DFT results

With r²SCAN, we obtain for Ag1 Cu4 Ni2 Pt1 [No. 25] a bulk modulus K of 178 GPa.
Calculations on O4 Sb1 Sc1 [No. 14] with SevenNet-l3i5 (machine-learned potential) yield a bulk modulus K of 171 GPa.
Calculations on Ag1 Co1 La2 [No. 11] with PET-OMat-S (machine-learned potential) (remark: doubtful: it relaxed to a cell whose proportions differ from the given one's by over 8%) yield a bulk modulus K of 46 GPa.
With PBEsol, we obtain for Ag1 Au2 Cd1 Mg2 Y3 [No. 38] a bulk modulus K of 78 GPa.